Computed values

[r²SCAN+rVV10] cristobalite-like GeSe2 (I-42d), B interstitial (B_i) (remark: the guest may have taken a host atom's site): r_min(B–Se), charge state q = +2 = 2.03 angstrom, r_min(B–Se), charge state q = +1 = 2.03 angstrom
[DD-RSH-CAM] zinc monoselenide, B-for-Zn substitution: r_min(B–Se), charge state q = +1 = 2.12 angstrom, Δr(B) from the lattice site, q = +1 = 0.02 angstrom, r_min(B–Se), charge state q = -1 = 2.03 angstrom, Δr(B) from the lattice site, q = -1 = 1.23 angstrom
[HSE06 hybrid DFT] As2Se3 (C2/m), B on As's site, on the 4i site with 6 Se neighbours at a mean 2.69 Å: r_min(B–Se), charge state q = 0 = 2.05 angstrom, Δr(B) from the lattice site, q = 0 = 0.81 angstrom, r_min(B–Se), charge state q = -2 = 2.04 angstrom, Δr(B) from the lattice site, q = -2 = 0.83 angstrom